Formula & Symmetry & Theory & Longitudinal speed of sound in a polycrystal [km/s] & Transverse speed of sound in a polycrystal [km/s] & Elastic Debye temperature [K] \\
\hline
cubic YPd7 & Fm-3m, #225 & SevenNet-l3i5 (machine-learned potential) & 4.562 & 2.108 & 277.2 \\